DFT results

| formula | system | theory | remark | arithmetic mean of the Cl-Zr ICOHP over added Cl atoms bonded to 1 Zr [eV] | ⟨ICOBI⟩(Cl–Zr), added Cl, CN_Zr = 1 |
|---|---|---|---|---|---|
| ZrN(100) surface carrying 14.3 adsorbed chlorine atoms per nm², with no adsorbates beforehand | surface area of 0.84 nm² per cell | r2SCAN+rVV10 | a rebuilt layer, which a real surface needn't reach; from a provisional projection; its electronic state is in doubt; the slab may be too thin; this coverage is unstable against its neighbours, or a lower structure was missed | -5.70 | 1.14 |